{"compound": "monoclinic LaP5", "space_group": "P21/m", "system": "barium incorporated on the lanthanum sublattice, x_Ba = 25%", "method": "DFT-PBEsol", "remark": "doubtful: this method may have relaxed the cell to another structure than the given one", "lattice parameter along the a axis [angstrom]": 4.738, "length of lattice vector b [angstrom]": 9.654, "cell length c [angstrom]": 5.676, "doped-site bond distance d_avg, averaged over the 10 nearest neighbours [angstrom]": 3.212, "relative change in mean atomic volume [%]": 3.414}